DFT results

formula & space group & case & functional & longest center-to-vertex distance in the Yb coordination polyhedron [Å] & strain perpendicular to the (100) plane [%] \\
\hline
LaYbH₂O₄ & No. 6 & (100) in-plane biaxial strain of -1.6% & HSE06 hybrid DFT & 2.419 & 1.478 \\